DFT results

BaEuAg2Cu2Ge4 in C222
functional: SevenNet-0 (machine-learned potential)
atomic volume: 20.9 Å³ per atom

Lu2C2N4O in C2/c, on the lattice of La2C2N4O
functional: r²SCAN0
theoretical min. direct gap: 5.516 eV